formula	space group	functional	energy of formation [eV per atom]
LaMg9Pd3	C2/m, monoclinic	r2SCAN	-0.39
KNpF6	P-31c, trigonal	r2SCAN	-3.52
Mg2MnF6	P42/mnm, tetragonal	r²SCAN+U	-3.54
Y4Bi3Te	I4/mmm, tetragonal	r²SCAN+rVV10	-1.27